First-principles data

* SrCu$_3$InS$_4$ (Ama2, #40): AM05 harmonic average of the effective mass of holes over crystal directions 0.759 m_0